Computed values

When Fr2GdAgCl6 (Fm-3m) is calculated with r2SCAN+rVV10, the magnetic moment on the gadolinium atom is 6.94 Bohr magnetons.
When CuGa2Cl8 (P2_1/c) is calculated with r2SCAN+rVV10, the magnetic moment on the copper atom is 0.58 Bohr magnetons.